The reaction Al-O + H2O → Al-OH + H-O of one molecule with one Al-O bond in Al₃O₃N in the amorphous state (at one 1.79 Å bond picked as typical, with the attacked Al bonded to 2 O and 2 N, and the leaving O to 3 Al at angles of 89° and 131° to the bond, in the product) was studied in r²SCAN+rVV10 (remark: a learned potential made the glass; other bonds change too; the attacked bond doesn't fully break), where its distance from the attacked Al to the leaving O equals 2.05 Å, its distance from the attacked Al to the molecule's O equals 1.92 Å, its distance from the molecule's O to the transferred H equals 2.61 Å and its distance from the leaving O to the transferred H equals 0.98 Å.
Within r²SCAN+rVV10, the reaction Al-O + H2O → Al-OH + H-O of one molecule with one Al-O bond in amorphous Al2O3 (at one 1.79 Å bond picked as typical, with the attacked Al bonded to 4 O, and the leaving O to 3 Al at angles of 125° and 134° to the bond, in the product) (remark: a learned potential made the glass; other bonds change too; the attacked bond doesn't fully break) is found to have a distance from the attacked Al to the leaving O of 1.94 Å, a distance from the attacked Al to the molecule's O of 1.91 Å, a distance from the molecule's O to the transferred H of 3.53 Å and a distance from the leaving O to the transferred H of 1.01 Å.